Formula & Symmetry & Functional & Mixing energy relative to Ta$_2$Ru and Nb$_2$Ru in the I4/mmm structure [meV/atom] \\
\hline
TaNbRu & Fmm2 & vdW-DF3-opt2 & -2.399 \\
Ta$_3$NbRu$_2$ & Amm2 & DFT (LDA) & -0.989 \\